Simulation summary

Within rev-vdW-DF2, a neutral vacant S site (6-fold site) in O1 S1 Se1 Ti2 (P-6m2) (30-atom cell, from the pure elements) is found to have an E_f of 4.52 eV.
Within DFT (PBEsol), a neutral Hg interstitial in Cd2 Hg1 S3 (I-4m2) (under +1% of biaxial strain in the (001) plane, 30-atom cell, from the pure elements) is found to have an E_f of 2.05 eV.
A neutral Li interstitial defect in rocksalt ScAs (Fm-3m) (32-atom cell, Sc-rich) was studied in LAK (remark: doubtful: it includes the strain energy of another functional's geometry), where its E_f equals 0.73 eV.
A neutral O vacancy (next to 1 Hf and 2 Zr) in Hf2ZrTiO8 (Pm) (24-atom cell, from the pure elements) was studied in DFT (PBEsol), where its E_f equals 5.83 eV.
Within TPSS, neutral In on the Ga site in Al1 Ga1 In2 Sb4 (R3m) (32-atom cell, from the pure elements) (remark: doubtful: it includes the strain energy of another functional's geometry) is found to have an E_f of 0.19 eV.
Within optB88-vdW, neutral Si on the Ge site (site 3 of 4) in Ge1 Si1 (Pm) (32-atom cell, Ge-rich) (remark: doubtful: it includes the strain energy of another functional's geometry) is found to have an E_f of -0.16 eV.
A neutral vacant Pt site in Ag1 Cu3 Pt1 (R3m) (35-atom cell, from the pure elements) was studied in PET-OMAD-S (machine-learned potential), where its E_f equals 1.65 eV.
A neutral Ga-on-Al antisite in Ga3AlO6 (Cm) (40-atom cell, from the pure elements) was studied in r2SCAN meta-GGA (remark: doubtful: it includes the strain energy of another functional's geometry), where its E_f equals 3.00 eV.